With DFT (r2SCAN), we obtain for Ag8Ga2Al3 in C2/m, monoclinic an atomic volume of 17.6 Å³/atom.

Calculations on K2HfI2Br4 in I4/mmm, tetragonal with r²SCAN+rVV10 yield an atomic volume of 35.1 Å³/atom.

With DFT (r2SCAN), we obtain for Sr2Ni2Zn3 in C2/m an atomic volume of 19.9 Å³/atom.

Calculations on Ti2NbGe6 in C222, orthorhombic with DFT (r2SCAN) yield an atomic volume of 15.9 Å³/atom.

With DFT (r2SCAN), we obtain for Mn2ZnAl in P4/mmm an atomic volume of 14.1 Å³/atom.

Calculations on Ag2TcF8 in C2/m, monoclinic with r²SCAN+rVV10 yield an atomic volume of 13.9 Å³/atom.

Calculations on Tl2FeCl4 in P21, monoclinic with r²SCAN+U+rVV10 yield an atomic volume of 28.3 Å³/atom.

Calculations on Li7PaO6 in P1 with DFT (r2SCAN) yield an atomic volume of 10.1 Å³/atom.

Calculations on CsNa2NbO4 in I-42m, tetragonal with DFT (r2SCAN) yield an atomic volume of 17.9 Å³/atom.

With DFT (r2SCAN), we obtain for KYP2O7 in P21/c, monoclinic an atomic volume of 15.6 Å³/atom.

With DFT (r2SCAN), we obtain for LaGaSn2 in P4/mmm, tetragonal an atomic volume of 25.8 Å³/atom.

With r²SCAN+rVV10, we obtain for C16H17NO2S in P21, monoclinic an atomic volume of 9.3 Å³/atom.

With DFT (r2SCAN), we obtain for Ca2Pt9Al16 in Immm an atomic volume of 16.7 Å³/atom.

With DFT (r2SCAN), we obtain for LaZn11Ge in C2/m, monoclinic an atomic volume of 16.2 Å³/atom.

Calculations on Ti4Ni3Pt2 in C2/m with DFT (r2SCAN) yield an atomic volume of 13.9 Å³/atom.

With DFT (r2SCAN), we obtain for PrNdNb2O8 in I-4, tetragonal an atomic volume of 13.7 Å³/atom.

With DFT (r2SCAN), we obtain for Nb2Ru5Si in Pbam an atomic volume of 14.3 Å³/atom.

Calculations on Sc3Ir2Ag in P4/mmm, tetragonal with DFT (r2SCAN) yield an atomic volume of 17.7 Å³/atom.

Calculations on Ca5AgGa4 in P4/mmm, tetragonal with DFT (r2SCAN) yield an atomic volume of 24.4 Å³/atom.

Calculations on LaRhCuSi2 in I-4m2, tetragonal with DFT (r2SCAN) yield an atomic volume of 17.4 Å³/atom.

With DFT (r2SCAN), we obtain for RuRh3Al4 in Pmmm an atomic volume of 13.2 Å³/atom.

With r²SCAN+rVV10, we obtain for K4MgCl6 in R-3c, rhombohedral an atomic volume of 27.1 Å³/atom.

Calculations on LaNi2Ge in R-3m, rhombohedral with DFT (r2SCAN) yield an atomic volume of 18.0 Å³/atom.

Calculations on Cs2LiGdI6 in Fm-3m with r²SCAN+rVV10 yield an atomic volume of 42.1 Å³/atom.